DFT results

At the HSE06 on r²SCAN geometries level, an In atom (neighbours O at 2.06, 2.07, 2.11 and 2.64 Å; nearest metal Ga at 3.28 Å; 1.91 Å from the defect) with the most spin in its sphere at an O vacancy (charge +1; the missing O was bonded to 2 In and 1 Ga; nearest metals In at 1.9 Å, In at 2.0 Å, Ga at 2.6 Å, Ga at 2.7 Å and In at 3.5 Å) in amorphous InGaZnO₄ (remark: not checked against measurements; a learned potential made the glass; this method's Ga and In couplings were 30 to 70% too small in two measured radicals; the isotropic part lacks core polarization) shows a ¹¹⁵In Fermi contact hyperfine coupling of 2913 MHz, a principal hyperfine parameter Aii of ¹¹⁵In (smallest in magnitude) of 2837 MHz, a principal hyperfine parameter Aii of ¹¹⁵In (second largest in magnitude) of 2838 MHz and a ¹¹⁵In hyperfine coupling tensor principal component (largest in magnitude) of 3064 MHz.

At the r²SCAN+rVV10 level, the etch step *HfBr2 + HBr(g) → *HfBr2-Br + H (on 1 O) (HBr splitting its H-Br bond; once the site has reacted with 2 HBr) on clean (001)-oriented slab of monoclinic HfO₂ (1.06 nm^2 surface supercell) (remark: the surface is metastable, as it has a lower form) shows a zero-point correction to the activation barrier from the adsorbed state of -0.03 eV, a zero-point energy correction to the transition-state energy, relative to the separated reactants of 0.01 eV and a ZPE correction to E_ads before reaction of 0.04 eV.

According to CCSD(T)//ωB97X-D3(BJ), the gas-phase ion-pair formation e⁻ + Zn(NHMe) → Zn⁺ + NHMe⁻ + e⁻ (remark: not checked against measurements) has a thermochemical onset at 0 K of 9.68 eV.

At the r²SCAN+rVV10 level, an unsupported (011) nanosheet comprising 7 cationic layers of m-Hf₀.₅Zr₀.₅O₂ (P21/c) (layered order with Hf and Zr each on every other plane, no surface passivation) (remark: not checked against measurements) shows an effective coordination number (ECoN) of cation layer 7 from the higher-vacuum-level surface of 5.2.

At the harmonic transition-state theory on r²SCAN+rVV10//rev-vdW-DF2 level, the reaction C₂H₂* + O* → CHC* + OH* on the Ir(111) surface (remark: the same calculation in rev-vdW-DF2 missed its lab check on barriers) shows a log10 of the forward rate constant in s⁻¹ at 200 °C, per site at unit coverages of -4.8, a log10 of the forward rate constant in s⁻¹ at 300 °C, per site at unit coverages of -1.6, a log10 of the forward rate constant in s⁻¹ at 400 °C, per site at unit coverages of 0.6 and a log₁₀(k_−1/s⁻¹), reverse step, per site with θ = 1 for each reacting adsorbate, T = 300 °C of 4.1.

At the transition-state theory on ωB97M-V//r²SCAN+rVV10 level, the reaction O-H* + Ru(tmm)(CO)3 → O-Ru(CO)3(tmm·H)* (Ru(tmm)(CO)3 = tricarbonyl(trimethylenemethane)ruthenium) at a full inhibitor layer of (dimethylamino)trimethylsilane (bound by SiMe3(NMe2) + H* → SiC3H9* + C2H7N; 2.8 per nm²) on amorphous SiO2 with 4.1 OH per nm² (1.45 nm² cell, gas at 10 Pa) (remark: not checked against measurements; an unconfirmed saddle; one patch of a glass that a learned potential made; the product can fall back, so it assumes a further step that takes 1 s; the slab has a lower form; with estimated vibrations) shows a log10 of the site-normalized net reaction rate in s⁻¹ at 150 °C, with competing channels neglected of -30.1, a log10 of the site-normalized net reaction rate in s⁻¹ at 250 °C, with competing channels neglected of -27.1 and a log10 of the site-normalized net reaction rate in s⁻¹ at 350 °C, with competing channels neglected of -25.0.

According to HSE06 hybrid DFT, a P(Si) center in zircon-type hafnium(IV) silicate (charge -2, spin 1/2, about C1 symmetry, nucleus: Si with 4 O at 1.66 to 1.75 Å and 1 P at 2.44 Å, 2.44 Å from the atom with the most spin) (remark: this charge is never the stable one; the isotropic part lacks core polarization) has a ²⁹Si Fermi contact term of -47.3 MHz and an anisotropic ²⁹Si hyperfine constant b (A∥ = a + 2b) of -5.07 MHz.

At the a mean-field microkinetic model on r²SCAN+rVV10//rev-vdW-DF2 (worse than guessing on published processes) level, thermal ALD of Rh on Rh(111) from Rh(hfac)(CO)2, then HCOOH (doses: 10 Pa for 2 s then 100 Pa for 10 s, with 5 s purges, hfac: hexafluoroacetylacetonate) (remark: this model missed its lab check; the model has no sink for the precursor's carbon, so any that stays limits growth; the slab's lower magnetic state isn't used; no growth of Rh, with solid C favoured; that may be false, as this functional puts deposition too far uphill) shows a net Rh deposition per ALD cycle at 100 °C of 0.00 atoms/nm².